[rev-vdW-DF2] GeAs₂S [R3m]: formation enthalpy = -0.14 eV per atom